Calculated properties

LiSnTe2 [R-3m], elements: metals / r²SCAN / minimum anti-site pair energy: 0.12 eV
Ti<sub>8</sub>C<sub>2</sub>N [No. 12], dilute Cd impurity / r²SCAN / enthalpy of dissolution per Cd atom: 2.00 eV / enthalpy of solution of Cd at saturation: 2.34 eV / ΔV<sub>rel</sub>(Cd): 2.7 Å3
Zr2FeGa8 [P4/mmm], (113) surface / r²SCAN / E<sub>surf</sub>: 0.89 J m-2
MoKN<sub>2</sub> (3 0 1) [No. 122] / r²SCAN / E<sub>surf</sub>: 0.68 J m-2
Cu<sub>4</sub>Sc<sub>3</sub>Ge<sub>4</sub> [No. 71] / r²SCAN / net magnetization: 0.00 Bohr magnetons per atom
L12 AgPt<sub>3</sub> / r2SCAN+rVV10 / modulus of elasticity in shear: 69 GPa / Young's modulus E: 189 GPa
Sc5Se2 [C2/c], (510) surface / r²SCAN / E<sub>surf</sub>: 1.02 J m-2
Ni<sub>3</sub>ScAs<sub>2</sub> [No. 12] / LDA / formation enthalpy: -0.73 eV atom⁻¹
Mn<sub>2</sub>CuO<sub>4</sub> (1 1 0) [No. 141] / r²SCAN / VBM depth below vacuum: 4.99 eV
tetragonal MoO<sub>2</sub> / r2SCAN+U / volumetric mass density: 6.13 g/cm^3 / decomposition energy (negative if stable): -93 meV atom⁻¹ / electronic density of states at the Fermi level N(E<sub>F</sub>): 0.10 per eV per atom [experiment: MoO2 (P21/c): density = 6470 kg/m³ (298 K)]
weberite-type NbTb<sub>3</sub>O<sub>7</sub> / HSE06 (remark: 4f levels left out) / calculated VBM–CBM gap: 4.35 eV
CeBa<sub>6</sub>O<sub>8</sub> [No. 225] / G0W0 with the Bethe-Salpeter equation (from r2SCAN) / calculated optical gap E<sub>opt</sub> from G_0W_0 plus the Bethe-Salpeter equation: 3.23 eV / lowest zero-momentum exciton energy E<sub>X</sub> (G0W0/BSE): 3.23 eV / calculated exciton binding energy E<sub>b</sub> accounted for in the optical band gap: 1.41 eV
SbAsS<sub>3</sub> [No. 62], Zn atom occupying an As lattice site (Zn<sub>As</sub>) / r2SCAN+rVV10, against HSE06's band edges / donor depth below E<sub>c</sub>: 1.38 eV / acceptor level above the VBM: 0.52 eV / deepest defect level measured from the nearest band edge: 0.52 eV
VO<sub>2</sub>(B) [No. 12] / HSE06 / calculated direct band gap: 1.76 eV / volumetric mass density: 4.07 g/cm^3 [experiment: density = 4.05 g/cm³ (VO2(B))]
WC-type VN / PBEsol / formation enthalpy: -1.38 eV atom⁻¹ [experiment: VN (Fm-3m): formation enthalpy = -52 kcal/mol (298 K)]
MgAg<sub>2</sub>GeTe<sub>4</sub> (0 0 1) [No. 121] / r2SCAN+rVV10 / E<sub>surf</sub>: 0.34 J m-2